DFT-PBEsol run on LaO3 (Cmcm), (001) surface, 10.4 Å film finished: surface energy = 0.69 J/m2
DFT (r2SCAN) run on Cs2MnCl6 (Fm-3m), (110) surface plane, 10.7 Å thin film finished: surface energy = 0.13 J/m2
PET-MAD-S 1.6 (machine-learned potential) run on TaGe2 (P6222), (11-20) surface, 4.1 Å film finished: surface energy = 1.39 J/m2
HSE03 run on ordered In0.25Al0.75As0.5Sb0.5 (P3m1), (11-20) surface plane, 6.4 Å thin film (remark: doubtful: it includes the strain energy of another functional's geometry) finished: surface energy = 0.50 J/m2
r²SCAN+SOC run on AgCu9 (Cmmm), (100) surface plane, 5.5 Å thin film (remark: doubtful: it includes the strain energy of another functional's geometry) finished: surface energy = 1.60 J/m2
MS-B86bl run on GaAl2N3 (Cc), (010) surface plane, 14.1 Å thin film (remark: doubtful: it includes the strain energy of another functional's geometry) finished: surface energy = 2.04 J/m2
DFT-PBEsol run on Pb2SnSSe2 (Imm2), (100) surface plane, 8.4 Å thin film finished: surface energy = 0.32 J/m2
SevenNet-l3i5 (machine-learned potential) run on ScPd2Ga (Fm-3m), (110) surface, 6.7 Å film finished: surface energy = 0.96 J/m2